crystal & symmetry & case & theory & result \\
\hline
GeNbVTe4 & P21 & - & r2SCAN+rVV10 & atomic volume 25.8 Å3/atom \\
V$_{26}$Zr & Im$\bar{3}$m & - & DFT (r2SCAN) & modulus of rigidity (G) 55 GPa; Young modulus 146 GPa \\
Co$_{2}$InTh$_{2}$ & Cmmm & - & DFT (r2SCAN) & ρ$_{calc}$ 10.80 g/cc; energy relative to competing phases -16 meV/atom; E$_{coh}$ 5.04 eV atom⁻¹; Fermi-level density of states 0.52 per eV per atom \\
Co8Al & I4/mmm & - & DFT (r2SCAN) & bulk modulus 197 GPa \\
Be$_{2}$GaN$_{4}$P & Pc & - & DFT (r2SCAN) & formation energy from the elements -1.04 eV atom⁻¹ \\
FeAlSi4O11 & P1 & - & r2SCAN+U & largest atom-resolved magnetic moment 3.70 Bohr magnetons; net magnetization 0.00 T; energy of the lowest non-ferromagnetic order relative to the ferromagnetic state -4 meV per magnetic atom \\
As$_{2}$O$_{9}$Zr$_{2}$ & Cmce & start: r²SCAN, carriers: electrons & G0W0@r2SCAN & smallest principal electron effective mass (G₀W₀) 1.15 m₀; G0W0 electron effective mass along the heaviest direction 30.09 m₀; assured m*$_{DOS}$,e (G₀W₀) 2.21 m₀; N$_{v}$*K* (electrons, G_0W_0) 5.3; assured electron complexity factor (G0W0) 1.8 \\
Cl$_{2}$Cr$_{4}$Ge$_{2}$O$_{9}$ & P321 & - & r2SCAN+U+rVV10 & ρ$_{calc}$ 3.67 g/cc; energy relative to competing phases 40 meV/atom \\
AcAl$_{2}$La$_{2}$N$_{3}$ & I4/mmm & - & DFT (r2SCAN) & atomic volume 19.0 Å3/atom \\
CuTl2Pb2 & P4bm & (100) surface & DFT (r2SCAN) & workfunction 3.71 eV \\
cristobalite-like GeSe$_{2}$ & I$\bar{4}$2d & As$_\text{Se}$ & the study of a defect (r2SCAN+rVV10, against HSE06's band edges) & defect formation energy at mid-gap under the most favorable growth conditions 0.95 eV \\
AgMgNaO$_{4}$Sn & P2$_{1}$/c & Pd$_\text{Ag}$ & the study of a defect (r2SCAN+rVV10, along one configuration coordinate) & RT width of the acceptor PL band 0.35 eV; total Huang-Rhys (HR) factor of the defect centre 3.8 \\